{"compound": "K on Zr's site in amorphous Zr41Si11N48", "system": "mean over sites", "method": "PBEsol on r2SCAN geometries", "remark": "not checked against measurements; a learned potential made the glass; only 2 sites gave a value; sites were chosen for an easy hop of the host's atom", "solute–vacancy binding energy for an adjacent Zr vacancy (positive = attraction) [eV]": -0.13, "activation barrier for a jump into an adjacent vacant Zr site [eV]": 0.74, "relative activation energy for vacancy hopping vs Zr (barrier difference less binding) [eV]": -1.62}
{"compound": "substitutional vanadium on an zirconium site in a-ZrB2", "system": "sample mean, one value per site", "method": "PBEsol on r2SCAN geometries", "remark": "not checked against measurements; a learned potential made the glass; some hops differ from the host atom's; sites were chosen for an easy hop of the host's atom", "solute–vacancy binding energy for an adjacent Zr vacancy (positive = attraction) [eV]": -0.11, "relative activation energy for vacancy hopping vs Zr (barrier difference less binding) [eV]": 0.48}